DFT results

- hexagonal Na3Sb (P6_3/mmc), +0.8% (0001) biaxial strain: PBEsol strain along the (0001) plane normal -0.149 %